First-principles data

r2SCAN run on LiBaI3 [P21/m, No. 11] finished: magnetization M = 0.00 Bohr magnetons per atom
HSE06 run on HTT lanthanum cuprate finished: magnetization M = 0.00 Bohr magnetons per atom
PBE0 run on Ba2SrHf2O7 [I4/mmm, No. 139] finished: magnetization M = 0.00 Bohr magnetons per atom
r2SCAN+U run on Cs3MnCl4 [R-3m] finished: magnetization M = 0.00 Bohr magnetons per atom